Simulation summary

Formula & System & Method & Remark & Result \\
\hline
amorphous In3GaZn2O8 with an amorphous HfO2 overlayer & O atom (bonded to 1 Ga at 1.87 Å and 2 In at 2.07 to 2.22 Å; 3.4 Å from the defect's centre; 3.1 Å into the amorphous In3GaZn2O8 from the interface) at an O vacancy with added 2 H (charge +2; 1.3 Å into the amorphous In3GaZn2O8 from the interface) in a stack & HSE06 ΔSCF & atoms' shifts narrowly missed their lab check; one small model of the interface & ΔEB(O 1s) referenced to the average line position inside the a-In3GaZn2O8 layer without the defect 0.22 eV \\
B replacing Si at a Si dangling bond with two C and one N back bonds near the 4H-SiC(11-20)/nitrided SiO2 interface & 4H-SiC side, 0.7 Å from interface no. 1 & r²SCAN & one site in one model; shallow levels aren't counted & charge state of lowest formation energy for EF from Ev to Ec of 4H-SiC 0.00 e \\
pristine Cu2O(111) & etch step CF4(g) → CF3 (near the surface, with no covalent bond to it) + F (on 1 Cu), with the surface's Cu-Cu and Cu-Cu formed (CF4 breaking its C-F bond), 1.24 nm² surface cell & r2SCAN+rVV10 & not checked against measurements; the surface is metastable, as it has a lower form & activation barrier relative to the adsorbed reactants 1.60 eV; transition-state energy relative to the separated reactants 1.31 eV; reverse barrier 0.10 eV; overall reaction barrier, taken as the greatest climb from any state to one after it 1.60 eV \\
amorphous ternary oxide containing gallium and zinc in a mole ratio of 2 to 1 & O atom (bonded to 2 Ga and 1 Zn; to 2 Ga and 2 Zn without the defect; 2.86 Å from the defect) at interstitial H (charge +1; as a hydroxyl; nearest metals Zn at 2.4 Å, Ga at 2.4 Å, Ga at 2.5 Å, Zn at 2.6 Å and Ga at 2.7 Å) & HSE06 on r2SCAN geometries & such values missed their lab check; a learned potential made the glass & ¹⁷O QCC (C_Q) 4.72 MHz \\